We ran PBEsol+D3 on Ba2Li2STeF2 (P4mm) and found that its calculated smallest direct gap is 2.544 eV.
When Pb3Cd5S8 (P3m1) is calculated with r2SCAN, the volume is 28.7 Å³ per atom.